crystal  symmetry  method  ε_inf  vibrational part of the static dielectric constant  refractive index n  Δn  R (below Eg)  electronic dipole polarizability [Å³ per formula unit]
Co3MnTe4  P-43m  r2SCAN+U and PBEsol+U  11.1  1.58  3.34  0.000  0.291  41.8